Calculations on HfZr2Pd2 (P4/mbm) with r2SCAN meta-GGA yield an unscreened Drude plasma energy of 2.62 eV, a minimum unscreened plasma energy over polarizations of 2.29 eV, a lowest-energy plasmon of 11.83 eV, a −ε1/ε2 at 633 nm of 0.34, a total solar absorptance of an opaque surface of 39 % and a luminous transmittance T_lum for a 10 nm thin film of 26 %.